* Hg₃Cs₂I₈ in Cm, at the r2SCAN+rVV10 geometry: QSGW with the vertex computed least direct gap 3.55 eV